First-principles data

- Ca4GeN4 (P21/c): r2SCAN root-mean-square displacement of Ca along one axis at 0 K 0.048 Å, root-mean-square displacement of Ge along one axis at 0 K 0.035 Å, root-mean-square displacement of N along one axis at 0 K 0.058 Å
- orthorhombic La4LiNiO8 (Cmmm, no. 65): r2SCAN+U root-mean-square displacement of Li along one axis at 0 K 0.088 Å, root-mean-square displacement of La along one axis at 0 K 0.033 Å, root-mean-square displacement of Ni along one axis at 0 K 0.036 Å, root-mean-square displacement of O along one axis at 0 K 0.062 Å
- cubic GeLiPdSc (F-43m, no. 216): r2SCAN root-mean-square displacement of Li along one axis at 0 K 0.086 Å, root-mean-square displacement of Sc along one axis at 0 K 0.045 Å, root-mean-square displacement of Pd along one axis at 0 K 0.039 Å, root-mean-square displacement of Ge along one axis at 0 K 0.040 Å
- orthorhombic BeCdTe2 (Pmc21, no. 26): r2SCAN+rVV10 root-mean-square displacement of Cd along one axis at 0 K 0.046 Å, root-mean-square displacement of Be along one axis at 0 K 0.074 Å, root-mean-square displacement of Te along one axis at 0 K 0.040 Å
- orthorhombic AuLa4LiO8 (Cmmm, no. 65): r2SCAN root-mean-square displacement of Li along one axis at 0 K 0.091 Å, root-mean-square displacement of La along one axis at 0 K 0.032 Å, root-mean-square displacement of Au along one axis at 0 K 0.029 Å, root-mean-square displacement of O along one axis at 0 K 0.059 Å
- monoclinic SSe2Sr6Te3 (C2/m, no. 12): r2SCAN+rVV10 root-mean-square displacement of Sr along one axis at 0 K 0.044 Å, root-mean-square displacement of Te along one axis at 0 K 0.040 Å, root-mean-square displacement of Se along one axis at 0 K 0.045 Å, root-mean-square displacement of S along one axis at 0 K 0.057 Å
- cubic Cu3Mn4O12Sr (Im-3, no. 204): r2SCAN+U root-mean-square displacement of Sr along one axis at 0 K 0.034 Å, root-mean-square displacement of Cu along one axis at 0 K 0.038 Å, root-mean-square displacement of Mn along one axis at 0 K 0.034 Å, root-mean-square displacement of O along one axis at 0 K 0.052 Å
- rhombohedral CuFeLa2O6 (R-3, no. 148): r2SCAN+U root-mean-square displacement of La along one axis at 0 K 0.034 Å, root-mean-square displacement of Cu along one axis at 0 K 0.034 Å, root-mean-square displacement of Fe along one axis at 0 K 0.036 Å, root-mean-square displacement of O along one axis at 0 K 0.060 Å